Relaxed structures from a DFT study of Ce on In's site in InAl3P4 (P-43m)

They can include metastable forms and reference structures, such as a clean host or a free molecule. Learned potentials proposed many of the starting structures, and made any amorphous part.

A periodic cell (Al18CeIn5P24, charge +1), relaxed in HSE06:
48
Lattice="-5.5794 -5.5794 5.5794 -5.5794 5.5794 5.5794 -5.5794 0 -11.1589" pbc="T T T"
P -9.713 -1.462 -7.023
P -7.022 1.438 -7.048
Ce -11.157 -5.536 -5.569
Al -8.319 -2.748 -5.585
In -5.562 0.002 -5.59
Al -8.341 2.756 -5.571
P -7.01 -1.432 -4.122
P -9.7 1.447 -4.128
P -9.615 -4.04 -4.038
Al -13.918 0.001 -2.817
Al -8.362 0.004 -2.79
Al -2.829 -0.013 -2.834
Al -11.14 2.752 -2.76
Al -5.583 2.789 -2.795
Al -11.164 -2.745 -2.75
P -4.12 -1.459 -1.459
P -7.036 1.464 -1.466
P -9.697 4.122 -1.459
P -7.021 -4.111 -1.439
P -9.696 -1.432 -1.441
P -12.613 1.436 -1.438
Al -8.367 -2.781 -0.002
In -11.147 0.002 0.023
In -5.586 0.002 -0.032
Al -8.369 2.782 -0.004
P -9.711 -4.111 1.436
P -7.036 -1.432 1.434
P -4.125 1.438 1.433
P -7.04 4.123 1.448
P -12.616 -1.456 1.451
P -9.701 1.465 1.46
Al -5.572 -2.75 2.744
Al -13.902 -0.011 2.83
Al -8.374 0.002 2.78
Al -2.821 0 2.809
Al -11.155 2.79 2.787
Al -5.6 2.756 2.752
P -7.112 -4.05 4.037
P -9.722 -1.438 4.112
P -7.036 1.446 4.119
P -4.073 4.053 4.062
Al -8.412 -2.753 5.577
In -11.167 -0.004 5.58
In -5.578 0.008 5.574
Al -8.396 2.753 5.562
P -7.024 -1.46 7.016
P -9.714 1.437 7.04
P -7.092 4.046 7.093

A periodic cell (Al18CeIn5P24, net moment 1 μB), relaxed in HSE06:
48
Lattice="-5.5794 -5.5794 5.5794 -5.5794 5.5794 5.5794 -5.5794 0 -11.1589" pbc="T T T"
P -7.005 1.425 -7.071
Al -8.315 -2.751 -5.577
In -5.549 -0.003 -5.617
Al -8.33 2.744 -5.602
P -6.987 -1.423 -4.13
P -9.695 1.45 -4.138
P -9.557 -3.992 -3.998
Al -11.137 -2.748 -2.764
Al -13.909 -0.023 -2.824
Al -8.357 0.005 -2.805
Al -2.818 0.006 -2.848
Al -11.153 2.741 -2.764
P -4.099 -1.464 -1.475
P -7.027 1.46 -1.478
P -9.684 4.11 -1.475
P -7.004 -4.109 -1.44
P -9.69 -1.417 -1.439
P -12.612 1.422 -1.433
In -5.565 -0.001 -0.056
Al -8.359 -2.777 -0.013
In -11.15 -0.001 0.026
Al -8.36 2.781 -0.014
P -9.715 -4.109 1.413
P -12.619 -1.464 1.445
P -7.028 -1.416 1.41
P -4.105 1.423 1.406
P -7.034 4.111 1.445
P -9.691 1.46 1.451
Al -5.582 -2.749 2.735
Al -5.567 2.743 2.737
Al -11.159 -2.788 2.771
Al -13.899 0.006 2.818
Al -8.361 0.005 2.777
Al -2.812 -0.024 2.797
Al -11.141 2.791 2.78
P -7.158 -3.996 3.971
P -4.013 3.99 4.002
P -4.132 -1.468 4.132
P -9.729 -1.426 4.101
P -7.025 1.451 4.11
Al -8.401 -2.752 5.548
Ce -5.572 -5.546 5.573
In -11.167 -0.005 5.584
In -5.569 0.004 5.564
Al -8.392 2.742 5.574
P -7.007 -1.465 6.998
P -9.716 1.423 7.042
P -7.134 3.984 7.133

A periodic cell (Al18CeIn5P24, charge -1, net moment 2 μB), relaxed in HSE06:
48
Lattice="-5.5794 -5.5794 5.5794 -5.5794 5.5794 5.5794 -5.5794 0 -11.1589" pbc="T T T"
Ce -5.597 0.015 -11.139
P -7.015 1.429 -7.056
P -9.721 -1.454 -7.015
Al -8.347 -2.772 -5.574
In -5.556 0.001 -5.605
Al -8.345 2.747 -5.595
P -7.006 -1.423 -4.136
P -9.699 1.455 -4.123
P -9.562 -4.008 -3.984
P -12.739 3.981 -3.996
Al -11.153 -2.768 -2.777
Al -5.577 -2.765 -2.79
Al -13.923 0.002 -2.803
Al -8.36 0.002 -2.793
Al -2.834 0.005 -2.846
Al -11.165 2.736 -2.756
P -4.105 -1.46 -1.462
P -7.03 1.474 -1.474
P -9.695 4.114 -1.468
P -7.009 -4.098 -1.423
P -9.708 -1.42 -1.442
P -12.614 1.421 -1.415
Al -8.364 -2.748 -0.004
In -11.148 -0.003 0.04
In -5.579 0.002 -0.049
Al -8.367 2.796 -0.006
P -9.721 -4.097 1.413
P -7.019 -1.416 1.431
P -4.121 1.429 1.414
P -12.627 -1.459 1.454
P -9.701 1.473 1.464
P -7.042 4.116 1.456
Al -11.157 -2.766 2.778
Al -5.581 -2.769 2.769
Al -13.897 0.006 2.838
Al -8.371 0 2.782
Al -2.818 0.004 2.801
Al -5.573 2.747 2.756
P -7.168 -4.01 3.977
P -4.015 4.005 4.006
P -9.724 -1.427 4.123
P -7.04 1.456 4.117
Al -8.385 -2.77 5.565
In -11.175 -0.006 5.59
In -5.578 0.022 5.574
Al -8.398 2.74 5.589
P -7.014 -1.452 7.007
P -9.727 1.422 7.051

A periodic cell (Al18CeIn5P24, charge -3), relaxed in HSE06 with forces of up to 0.16 eV/Å left:
48
Lattice="-5.5794 -5.5794 5.5794 -5.5794 5.5794 5.5794 -5.5794 0 -11.1589" pbc="T T T"
Ce -5.622 0.044 -11.097
P -7.039 1.463 -7.05
Al -8.332 -2.752 -5.582
In -5.575 0.028 -5.613
Al -8.365 2.803 -5.574
P -7.002 -1.424 -4.126
P -9.71 1.445 -4.148
P -9.542 -3.994 -3.986
Al -11.157 -2.76 -2.776
Al -13.928 -0.007 -2.783
Al -8.38 0.01 -2.811
Al -2.792 -0.02 -2.816
Al -11.126 2.782 -2.781
Al -5.567 2.761 -2.795
P -4.135 -1.47 -1.481
P -7.039 1.451 -1.471
P -7.034 -4.133 -1.431
P -9.695 -1.435 -1.439
P -12.598 1.456 -1.439
P -9.685 4.107 -1.434
Al -8.368 -2.802 0.003
In -11.161 0.002 0.015
In -5.565 0.014 -0.029
Al -8.37 2.739 0.003
P -9.712 -4.131 1.437
P -7.038 -1.419 1.424
P -4.134 1.47 1.429
P -7.043 4.108 1.426
P -12.599 -1.471 1.466
P -9.709 1.445 1.473
Al -5.573 -2.749 2.747
Al -13.936 -0.021 2.799
Al -8.356 0.009 2.804
Al -2.805 0.008 2.77
Al -11.179 2.758 2.789
Al -5.599 2.799 2.78
P -7.151 -4.013 3.962
P -4.107 -1.455 4.106
P -9.724 -1.438 4.121
P -7.02 1.446 4.133
Al -8.374 -2.768 5.562
In -5.574 -0.053 5.57
In -11.155 0.016 5.597
Al -8.386 2.779 5.554
P -7.038 -1.454 7.035
P -9.698 1.449 7.044
P -7.158 3.989 7.154
P -9.632 -1.522 9.622

A periodic cell (Al18CeIn5P24, charge -2, net moment 1 μB), relaxed in HSE06:
48
Lattice="-5.5794 -5.5794 5.5794 -5.5794 5.5794 5.5794 -5.5794 0 -11.1589" pbc="T T T"
P -7.176 -1.602 -9.542
P -7.016 1.425 -7.051
P -9.721 -1.447 -7.011
Al -8.365 -2.803 -5.581
In -5.551 0.001 -5.596
Al -8.344 2.736 -5.594
P -7.018 -1.434 -4.15
P -9.694 1.454 -4.116
P -9.573 -4.047 -4
Al -11.158 -2.8 -2.8
Al -5.578 -2.747 -2.793
Al -13.92 0.02 -2.807
Al -8.351 -0.002 -2.788
Al -2.835 -0.007 -2.846
Al -11.164 2.72 -2.752
P -15.148 -1.56 -1.574
P -4.099 -1.46 -1.457
P -9.716 -1.431 -1.46
P -7.028 1.483 -1.475
P -9.699 4.114 -1.473
P -7.006 -4.084 -1.423
P -12.608 1.412 -1.411
In -5.582 -0.003 -0.051
Al -8.365 -2.727 -0.007
In -11.133 -0.009 0.041
Ce -0.059 -0.024 0.007
Al -8.366 2.812 -0.009
P -9.718 -4.086 1.415
P -7.013 -1.418 1.436
P -4.126 1.44 1.414
P -12.628 -1.457 1.451
P -9.696 1.481 1.465
P -7.039 4.118 1.461
Al -5.574 -2.77 2.783
Al -11.155 -2.748 2.776
Al -13.885 0.006 2.848
Al -8.369 -0.011 2.781
Al -2.825 0.026 2.802
Al -5.567 2.764 2.772
P -7.174 -4.004 3.971
P -9.718 -1.428 4.126
P -7.046 1.468 4.113
Al -8.37 -2.769 5.569
In -11.18 -0.014 5.582
In -5.581 0.039 5.567
Al -8.391 2.746 5.596
P -7.007 -1.444 7.004
P -9.732 1.423 7.049

A periodic cell (Al18CeIn5P24, charge +2, net moment 1 μB), relaxed in DD-RSH-CAM with forces of up to 0.13 eV/Å left:
48
Lattice="-5.5794 -5.5794 5.5794 -5.5794 5.5794 5.5794 -5.5794 0 -11.1589" pbc="T T T"
P -7.048 1.408 -7.055
Al -8.314 -2.655 -5.633
In -5.544 0.016 -5.562
Al -8.357 2.678 -5.545
P -7.03 -1.415 -4.095
P -9.765 1.441 -4.11
P -9.457 -3.778 -3.792
Al -5.571 -2.783 -2.795
Al -8.395 0.027 -2.779
Al -2.764 0.006 -2.774
Al -11.238 2.79 -2.808
Al -5.61 2.785 -2.803
Al -11.259 -2.675 -2.685
P -4.113 -1.461 -1.489
P -7.055 1.468 -1.468
P -9.761 4.1 -1.47
P -7.026 -4.089 -1.432
P -9.708 -1.419 -1.417
P -12.679 1.429 -1.441
In -5.608 -0.045 -0.057
Al -8.384 -2.783 0.027
Ce -16.134 0.008 0.028
In -11.174 0.032 0.028
Al -8.397 2.781 -0.021
P -12.678 -1.439 1.424
P -4.131 1.409 1.381
P -7.071 4.133 1.41
P -9.696 -4.114 1.482
P -7.05 -1.452 1.453
P -9.71 1.466 1.459
Al -5.695 2.672 2.643
Al -2.789 -0.024 2.711
Al -5.623 -2.805 2.777
Al -8.396 -0.018 2.775
Al -13.903 -0.046 2.904
P -3.938 3.817 3.798
P -9.711 -1.484 4.093
P -4.137 -1.45 4.071
P -7.066 1.431 4.104
P -6.96 -4.195 4.165
Al -8.371 -2.843 5.517
In -5.579 0.008 5.529
Al -8.359 2.815 5.545
In -11.144 -0.035 5.561
P -6.987 4.155 6.949
P -7.05 -1.474 6.978
P -9.73 1.491 6.987
Al -8.35 0.054 8.235

A periodic cell (Al18CeIn5P24, charge +1), relaxed in DD-RSH-CAM:
48
Lattice="-5.5794 -5.5794 5.5794 -5.5794 5.5794 5.5794 -5.5794 0 -11.1589" pbc="T T T"
P -9.708 -1.462 -7.028
P -7.025 1.444 -7.045
Ce -11.163 -5.548 -5.57
Al -8.321 -2.748 -5.589
In -5.565 0.001 -5.586
Al -8.341 2.759 -5.565
P -7.014 -1.439 -4.117
P -9.699 1.448 -4.125
P -12.668 4.049 -4.068
P -9.627 -4.048 -4.05
Al -11.166 -2.746 -2.751
Al -13.919 0.008 -2.817
Al -8.361 0.003 -2.79
Al -2.826 -0.013 -2.833
Al -11.134 2.754 -2.758
Al -5.586 2.787 -2.793
P -4.119 -1.458 -1.462
P -7.039 1.462 -1.464
P -9.694 4.122 -1.458
P -7.023 -4.109 -1.447
P -9.691 -1.439 -1.445
P -12.613 1.441 -1.442
Al -8.367 -2.786 -0.002
In -11.146 0 0.017
In -5.585 0.001 -0.026
Al -8.368 2.782 -0.003
P -9.711 -4.109 1.441
P -7.041 -1.436 1.437
P -4.122 1.443 1.438
P -7.041 4.123 1.447
P -12.615 -1.455 1.453
P -9.698 1.462 1.458
Al -5.569 -2.748 2.743
Al -13.907 -0.012 2.826
Al -8.373 0.002 2.782
Al -2.82 0.007 2.812
Al -11.152 2.788 2.785
Al -5.604 2.758 2.752
P -7.103 -4.053 4.044
P -9.718 -1.444 4.108
P -7.037 1.448 4.117
P -4.079 4.059 4.069
Al -8.41 -2.751 5.582
In -11.165 -0.003 5.575
In -5.578 0.008 5.574
Al -8.397 2.754 5.557
P -7.027 -1.458 7.022
P -9.712 1.441 7.038

A periodic cell (Al18CeIn5P24, net moment 1 μB), relaxed in DD-RSH-CAM with forces of up to 0.12 eV/Å left:
48
Lattice="-5.5794 -5.5794 5.5794 -5.5794 5.5794 5.5794 -5.5794 0 -11.1589" pbc="T T T"
P -7.004 1.422 -7.076
Ce -11.155 -5.54 -5.581
Al -8.309 -2.745 -5.575
In -5.545 -0.003 -5.618
Al -8.326 2.74 -5.605
P -6.985 -1.421 -4.126
P -9.693 1.453 -4.136
P -9.552 -3.979 -3.994
Al -11.136 -2.744 -2.761
Al -13.912 -0.03 -2.822
Al -8.357 0.007 -2.805
Al -2.817 0.009 -2.847
Al -11.155 2.735 -2.759
P -4.093 -1.467 -1.478
P -7.03 1.463 -1.479
P -9.68 4.107 -1.481
P -7.006 -4.106 -1.442
P -9.686 -1.416 -1.439
P -12.618 1.418 -1.432
In -5.564 -0.001 -0.06
Al -8.359 -2.776 -0.013
In -11.15 -0.002 0.029
Al -8.36 2.782 -0.014
P -9.714 -4.105 1.415
P -12.624 -1.466 1.447
P -7.032 -1.412 1.408
P -4.099 1.42 1.404
P -7.037 4.109 1.45
P -9.689 1.464 1.452
Al -5.584 -2.743 2.729
Al -5.565 2.738 2.732
Al -11.161 -2.788 2.77
Al -13.9 0.009 2.817
Al -8.362 0.007 2.777
Al -2.81 -0.03 2.795
Al -11.14 2.792 2.781
P -7.16 -3.984 3.966
P -4.014 3.98 4.002
P -4.13 -1.472 4.13
P -9.73 -1.426 4.096
P -7.027 1.454 4.108
Al -8.404 -2.748 5.546
In -11.17 -0.006 5.585
In -5.569 0.005 5.563
Al -8.397 2.736 5.575
P -7.008 -1.468 6.999
P -9.718 1.42 7.048
P -7.137 3.969 7.137

A periodic cell (Al18CeIn5P24, charge -1, net moment 2 μB), relaxed in DD-RSH-CAM:
48
Lattice="-5.5794 -5.5794 5.5794 -5.5794 5.5794 5.5794 -5.5794 0 -11.1589" pbc="T T T"
Ce -5.595 0.008 -11.133
P -7.015 1.429 -7.06
P -9.717 -1.454 -7.019
Al -8.346 -2.77 -5.576
In -5.552 0.002 -5.603
Al -8.344 2.743 -5.596
P -7.007 -1.424 -4.135
P -9.695 1.457 -4.119
P -9.565 -3.999 -3.987
P -12.742 3.971 -3.994
Al -11.155 -2.764 -2.776
Al -5.576 -2.763 -2.791
Al -13.929 0 -2.8
Al -8.359 0.002 -2.792
Al -2.83 0.008 -2.841
Al -11.164 2.731 -2.753
P -4.1 -1.462 -1.465
P -7.033 1.478 -1.475
P -9.693 4.112 -1.473
P -7.013 -4.093 -1.429
P -9.706 -1.42 -1.443
P -12.618 1.42 -1.416
In -5.579 0.002 -0.051
Al -8.363 -2.745 -0.004
In -11.148 -0.003 0.041
Al -8.368 2.798 -0.006
P -9.716 -4.092 1.419
P -7.02 -1.418 1.433
P -4.117 1.43 1.415
P -12.633 -1.461 1.455
P -9.698 1.477 1.465
P -7.045 4.115 1.459
Al -11.159 -2.764 2.778
Al -5.578 -2.768 2.77
Al -13.901 0.009 2.834
Al -8.371 0 2.78
Al -2.816 0.003 2.799
Al -5.573 2.744 2.752
P -7.161 -4.006 3.984
P -4.017 3.997 4.006
P -9.722 -1.429 4.119
P -7.044 1.458 4.114
Al -8.386 -2.768 5.565
In -11.178 -0.006 5.587
In -5.578 0.023 5.573
Al -8.401 2.735 5.588
P -7.019 -1.451 7.011
P -9.727 1.422 7.053

A periodic cell (Al18CeIn5P24, charge -3), relaxed in DD-RSH-CAM:
48
Lattice="-5.5794 -5.5794 5.5794 -5.5794 5.5794 5.5794 -5.5794 0 -11.1589" pbc="T T T"
Ce -5.867 -0.069 -10.859
P -7.053 1.524 -7.02
Al -8.316 -2.762 -5.623
In -5.587 0.041 -5.625
Al -8.409 2.894 -5.579
P -9.683 1.444 -4.161
P -9.576 -4.077 -4.114
P -6.999 -1.44 -4.143
Al -11.148 -2.813 -2.841
Al -13.926 -0.008 -2.797
Al -8.361 -0.003 -2.827
Al -2.785 0.001 -2.823
Al -11.098 2.747 -2.797
P -9.688 -1.464 -1.48
P -4.121 -1.453 -1.472
P -7.04 1.456 -1.47
P -9.691 4.123 -1.46
P -7.023 -4.126 -1.445
P -12.566 1.424 -1.444
Al -8.355 -2.791 -0.016
In -11.131 -0.029 0.008
In -5.556 0.035 -0.007
Al -8.37 2.766 -0.003
P -9.711 -4.115 1.43
P -7.024 -1.438 1.423
P -7.058 4.128 1.43
P -12.597 -1.454 1.479
P -9.694 1.445 1.469
P -4.164 1.529 1.463
P -1.71 -1.703 1.703
Al -5.541 -2.766 2.737
Al -11.143 -2.799 2.781
Al -13.927 -0.001 2.777
Al -8.334 0 2.788
Al -2.795 0.101 2.773
Al -11.161 2.774 2.781
Al -5.591 2.896 2.832
P -7.042 -4.094 3.996
P -9.677 -1.469 4.11
P -4.098 -1.432 4.095
P -7.003 1.45 4.114
Al -8.373 2.747 5.524
Al -8.32 -2.825 5.564
In -11.148 -0.024 5.561
In -5.573 -0.049 5.574
P -7.038 -1.468 7.032
P -9.703 1.423 7.004
P -9.717 -1.34 9.715

A periodic cell (Al18CeIn5P24, charge -3, net moment 2 μB), relaxed in DD-RSH-CAM with forces of up to 0.19 eV/Å left:
48
Lattice="-5.5794 -5.5794 5.5794 -5.5794 5.5794 5.5794 -5.5794 0 -11.1589" pbc="T T T"
Ce -5.766 -0.1 -10.966
P -7.028 1.47 -7.051
P -9.716 -1.439 -7.019
Al -8.343 -2.776 -5.599
In -5.56 0.019 -5.61
Al -8.375 2.812 -5.608
P -9.571 -4.035 -4.05
P -7.002 -1.431 -4.144
P -9.685 1.466 -4.136
Al -11.136 -2.789 -2.812
Al -5.564 -2.763 -2.802
Al -13.912 0.01 -2.812
Al -8.351 0.005 -2.812
Al -2.809 0.017 -2.841
Al -11.144 2.722 -2.76
P -4.094 -1.454 -1.465
P -9.687 -1.435 -1.465
P -7.032 1.479 -1.474
P -9.697 4.121 -1.482
P -7.005 -4.092 -1.446
P -12.589 1.407 -1.412
Al -8.348 -2.748 -0.014
In -11.13 -0.033 0.039
In -5.571 0.014 -0.038
Al -8.37 2.801 -0.014
P -9.712 -4.083 1.418
P -7.009 -1.428 1.431
P -4.129 1.471 1.433
P -7.054 4.12 1.449
P -12.627 -1.462 1.466
P -9.689 1.469 1.456
P -1.716 -1.709 1.711
Al -11.15 -2.763 2.778
Al -5.553 -2.78 2.77
Al -13.909 0.016 2.805
Al -8.346 0.006 2.775
Al -2.83 0.052 2.811
Al -5.567 2.816 2.785
P -7.106 -4.044 3.986
P -9.691 -1.442 4.105
P -7.026 1.47 4.111
Al -8.346 -2.796 5.552
In -11.177 -0.028 5.561
In -5.583 0.011 5.583
Al -8.405 2.721 5.569
P -7.017 -1.464 7.015
P -9.733 1.404 7.027
P -9.631 -1.451 9.621

A periodic cell (Al18CeIn5P24, charge -2, net moment 1 μB), relaxed in DD-RSH-CAM:
48
Lattice="-5.5794 -5.5794 5.5794 -5.5794 5.5794 5.5794 -5.5794 0 -11.1589" pbc="T T T"
P -7.194 -1.613 -9.527
P -7.017 1.424 -7.057
P -9.721 -1.449 -7.011
Al -8.367 -2.805 -5.583
In -5.548 0.003 -5.596
Al -8.34 2.732 -5.596
P -7.021 -1.436 -4.151
P -9.689 1.458 -4.113
P -9.573 -4.052 -4.008
Al -11.157 -2.804 -2.806
Al -5.578 -2.743 -2.796
Al -13.917 0.019 -2.81
Al -8.35 0.001 -2.788
Al -2.834 -0.001 -2.844
Al -11.163 2.716 -2.749
P -15.138 -1.558 -1.576
P -4.095 -1.461 -1.46
P -9.715 -1.436 -1.467
P -7.03 1.488 -1.476
P -9.695 4.113 -1.48
P -7.006 -4.075 -1.425
P -12.611 1.411 -1.414
In -5.582 -0.004 -0.051
Al -8.365 -2.722 -0.007
In -11.132 -0.01 0.04
Ce -0.067 -0.049 0.019
Al -8.366 2.814 -0.009
P -9.715 -4.077 1.418
P -7.012 -1.422 1.442
P -4.124 1.445 1.415
P -12.633 -1.458 1.452
P -9.694 1.485 1.465
P -7.044 4.118 1.466
Al -5.573 -2.773 2.788
Al -11.158 -2.746 2.776
Al -13.883 0.013 2.847
Al -8.367 -0.008 2.78
Al -2.833 0.028 2.807
Al -5.565 2.771 2.772
P -7.166 -4.011 3.982
P -9.714 -1.429 4.122
P -7.049 1.477 4.11
Al -8.368 -2.766 5.567
In -11.183 -0.016 5.58
In -5.582 0.043 5.565
Al -8.397 2.744 5.596
P -7.008 -1.445 7.003
P -9.732 1.421 7.051
